First-principles data

PBEsol on HSE06 geometries predicts that substitutional Ta on the Zr site neighboring a vacant O site in monoclinic ZrO₂ (charge 0, spin 1/2, on the O site with 4 Zr at a mean 2.21 Å, about C1 symmetry, nucleus: Zr with 6 O at 2.04 to 2.31 Å, 3.32 Å from the atom with the most spin) (remark: hardly checked against measurements for such a metal; the isotropic part lacks core polarization) has a ⁹¹Zr dipolar hyperfine term T (A∥ = a_iso + 2T) of 2.35 MHz.

DD-PBE0 on HSE06 geometries predicts that substitutional C on the O site neighboring substitutional La on the Hf site in ordered Hf₀.₅Zr₀.₅O₂ (Pc, no. 7) (polar orthorhombic phase, Hf and Zr in alternate (001) planes, charge 0, spin 1/2, on the O site with 2 Hf and 2 Zr at a mean 2.19 Å, about C1 symmetry, nucleus: Zr with 7 O at 2.00 to 2.58 Å and 1 C at 2.15 Å, 2.15 Å from the atom with the most spin) (remark: this charge is never the stable one; the isotropic part lacks core polarization) has a ⁹¹Zr dipolar hyperfine term T (A∥ = a_iso + 2T) of -1.30 MHz.